MoReS₄, 2D slab, +1% uniaxial strain in its plane, at right angles to a shortest lattice vector, other dimensions held / PBE+SOC / work function: 4.55 eV
NiFI, 2D slab / DFT-PBEsol (remark: doubtful) / work function: 4.49 eV
ordered GeSTe₀.₅Se₀.₅, 2D slab, +0.8% biaxial strain in its plane / DFT-r2SCAN (remark: doubtful) / work function: 4.92 eV
TaS2, sheet / revPBE / work function: 4.94 eV
NbO₂, 2D slab, -0.5% biaxial strain in its plane / MS2 / work function: 7.07 eV
TiSe₂, 2D slab / rev-vdW-DF2 / work function: 5.40 eV
NbSn₃S₈, 2D slab / DFT-PBE / work function: 5.89 eV
SnMoTe₄, 2D slab / DFT (LDA) / work function: 5.09 eV
ZrSnS2Se2, sheet / DFT-PBEsol / work function: 5.89 eV
MgGeSe3, sheet, on the lattice of CdGeSe3 / DFT-r2SCAN (remark: doubtful) / work function: 6.89 eV
GeVS₂Se₂, 2D slab, on the lattice of TiVS2Se2 / DFT-PBEsol / work function: 5.14 eV
Fe₂AsI, 2D slab / DFT-PBE (remark: doubtful) / work function: 5.16 eV
NbSe₂, 2D slab / DFT-PBEsol / work function: 5.58 eV
ZrMo₂S₆, 2D slab / vdW-DF-cx / work function: 5.99 eV
ZrSnSe4, sheet, -1.5% biaxial strain in its plane / DFT-PBE / work function: 5.74 eV
TiVSnS₆, 2D slab / DFT-PBEsol / work function: 5.87 eV
BiTaSe4, sheet / DFT-PBE / work function: 5.51 eV
TaTe₂, 2D slab / DFT-PBE / work function: 4.42 eV
FeBi₂Se₄, 2D slab, +1.5% biaxial strain in its plane / DFT-PBE (remark: doubtful) / work function: 4.33 eV
NbW₃Se₈, 2D slab, on the lattice of NbW3S8 / DFT-r2SCAN / work function: 5.42 eV
SbAlSe₂Te, 2D slab / r2SCAN+D3(BJ) (remark: doubtful) / work function: 5.53 eV
SnWSe₄, 2D slab / WC / work function: 5.23 eV
FeSe, 2D slab / DFT-r2SCAN (remark: doubtful) / work function: 4.50 eV
VSSe, 2D slab / DFT-PBE / work function: 5.19 eV